Rb2VCl3F (Immm), +2.4% uniaxial strain along [001], other dimensions held; PBE0-1/3 (remark: not the ground state); maximum atom-resolved spin moment 2.697 μ_B